DFT results

compound	space group	case	method	remark	result
Pd2InGa	P4/mmm	Sn substituting for In, 1 in 8	DFT-r2SCAN	-	density of states within about 0.4 eV of the Fermi energy 0.311 states/eV per atom
MgCuO2	Cmme	Au_{Cu} defect, 1 in every 8 substituted	vdW-DF-cx	-	density of states within about 0.4 eV of the Fermi energy 0.253 states/eV per atom
Ta2MoN3	Pmc21	neutral V_{N} defect (next to 4 Mo and 1 Ta), 24-atom supercell	HISS	-	density of states within about 0.4 eV of the Fermi energy 0.181 states/eV per atom
Ta3Nb2CrC6	P3m1	neutral Cr_{Ta} defect (site 2 of 3), 48-atom supercell	DFT-PBEsol	-	density of states within about 0.4 eV of the Fermi energy 0.424 states/eV per atom; spin polarization near E_F 14.05 %; net spin magnetization integrated over the cell 5.45 μ_B; max. atomic spin moment m_s 1.210 μ_B
Zr4RuAlC2	P-6m2	-	MS1	-	density of states within about 0.4 eV of the Fermi energy 0.522 states/eV per atom
YPd8Ga4	C2/m	-	DFT-HSE06	-	density of states within about 0.4 eV of the Fermi energy 0.324 states/eV per atom
SnGe7	Pm	P_{Ge} defect (site 14 of 14), x_P = 7.14%	r2SCAN+rVV10	-	density of states within about 0.4 eV of the Fermi energy 0.181 states/eV per atom
Ta6CrRu	I4/mmm	-	DFT-r2SCAN	-	density of states within about 0.4 eV of the Fermi energy 0.701 states/eV per atom
Ca2Cu4Si3P	P4mm	neutral Cu_{Si} defect (site 3 of 3), 40-atom supercell	HISS	-	density of states within about 0.4 eV of the Fermi energy 0.201 states/eV per atom
La2Au4CuGa3	P-4m2	Pd substituting for Au (site 3 of 3), 5% Pd	DFT-PBEsol	-	density of states within about 0.4 eV of the Fermi energy 0.555 states/eV per atom
TaCr3Al2C2	P3m1	-	r2SCAN+rVV10	-	density of states within about 0.4 eV of the Fermi energy 0.667 states/eV per atom
TiFePt2	P4/mmm	-	r2SCAN-L	doubtful	density of states within about 0.4 eV of the Fermi energy 0.519 states/eV per atom; spin polarization near E_F -72.41 %; max. atomic spin moment m_s 2.508 μ_B
CeNi2Al3	P6/mmm	Sr_{Ce} defect, 1 in every 6 substituted	DFT-PBEsol	-	density of states within about 0.4 eV of the Fermi energy 1.361 states/eV per atom
InGa4PSb4	R3m	-	DFT-HSE06	-	density of states within about 0.4 eV of the Fermi energy 0.034 states/eV per atom
Pd4Au	Immm	neutral Pd vacancy (next to 1 Au and 11 Pd), 35-atom cell	HISS	-	density of states within about 0.4 eV of the Fermi energy 0.882 states/eV per atom
YTiCu6	Pmm2	-	DFT-r2SCAN	-	density of states within about 0.4 eV of the Fermi energy 0.552 states/eV per atom
BaMg4In8	C2/m	-	DFT-r2SCAN	-	density of states within about 0.4 eV of the Fermi energy 0.373 states/eV per atom
TaNbN	P-3m1	neutral Nb interstitial, 24-atom cell	r2SCAN+D3(BJ)	-	density of states within about 0.4 eV of the Fermi energy 0.473 states/eV per atom
TaNbPd6	P-6m2	-	vdW-DF3-opt2	-	density of states within about 0.4 eV of the Fermi energy 0.520 states/eV per atom; ΔH_mix relative to NbPd3 (P63/mmc) and TaPd3 (P63/mmc) -0.781 meV/atom
AgP2F12	P-1	-	vdW-DF-cx	doubtful: the average over energy may be far from the value at the Fermi level itself, and can even change the other way	density of states within about 0.4 eV of the Fermi energy 0.252 states/eV per atom
Mg3Au2InGe3	Cm	-	DFT-r2SCAN	-	density of states within about 0.4 eV of the Fermi energy 0.296 states/eV per atom
Ni3CuAl4	Im-3m	neutral Al_{Cu} defect, 32-atom supercell	SG4	-	density of states within about 0.4 eV of the Fermi energy 0.311 states/eV per atom
Ba4RhP	P-1	-	DFT-r2SCAN	-	density of states within about 0.4 eV of the Fermi energy 0.622 states/eV per atom
L12 NbIr3	-	Al_{Nb} defect, 1 in every 8 substituted	OFR2	-	density of states within about 0.4 eV of the Fermi energy 0.487 states/eV per atom